{"formula": "gas-phase dissociative ionization e⁻ + MoO2EtCl → MoO2Cl⁺ + C2H5 + 2 e⁻", "xc": "ωB97M-V//ωB97X-D3(BJ)", "remark": "not checked against measurements", "thermochemical threshold energy at 0 K [eV]": 12.22}
{"formula": "gas-phase dissociative ionization e⁻ + IrMeF2 → IrF2⁺ + CH3 + 2 e⁻", "xc": "ωB97M-V//ωB97X-D3(BJ)", "remark": "not checked against measurements", "thermochemical threshold energy at 0 K [eV]": 13.05}